Calculated properties

[HSE06 hybrid DFT] baddeleyite (ZrO2), complex formed by an yttrium dopant on a zirconium site and a carbon dopant on an oxygen site (YZr–CO), ground-state configuration in each charge state (remark: not checked against measurements): relaxation volume for q = +2, EF at the VBM = 4.4 Å3, defect relaxation volume in charge state +2 at EF = E_CBM = 3.3 Å3
[DD-r2SCAN] α-Al2O3 [R-3c, no. 167], complex formed by a zinc dopant on an aluminum site and a carbon dopant on an aluminum site (ZnAl–CAl), ground-state configuration in each charge state (remark: not checked against measurements): V_rel (q = 0) = 6.0 Å3, rate of change of formation energy with (001) in-plane biaxial tensile strain at charge 0 = -68 meV/%, strain derivative of the defect formation energy for uniaxial stress along [100] (tensile strain positive), charge state 0, minimum over defect orientations = -41 meV/%, rate of change of the formation energy with uniaxial-stress tensile strain along [100], q = 0, highest value over orientations = -11 meV/%
[HSE06 hybrid DFT] GaN, complex formed by a missing gallium atom and a manganese dopant on a gallium site (VGa–MnGa), ground-state configuration in each charge state (remark: the spin is unsure; not checked against measurements): relaxation volume for q = +1, EF at the VBM = 1.5 Å3, defect relaxation volume in charge state +1 at EF = E_CBM = 7.6 Å3, biaxial strain coefficient of the formation energy ((001) plane, tensile strain positive) in charge state +1, Fermi energy at the valence-band maximum = -69 meV/%, lowest slope of formation energy vs. tensile strain among defect orientations, uniaxial stress along [100], charge +1, Fermi level at the valence band maximum = -43 meV/%, upper limit over orientations of the formation energy vs. tensile strain slope, uniaxial stress along [100], charge +1, Fermi energy at the valence band edge = 0 meV/%